Calculated properties

Compound, Symmetry, System, Functional, Surface energy γ [J m-2]
AuGa, Pnma, "(110) surface, 7.8 Å film", DFT (PBEsol), 0.9
tetragonal Br4Cs2I2Sn, I4/mmm, "(100) facet, 7.9 Å film", r2SCAN meta-GGA, 0.1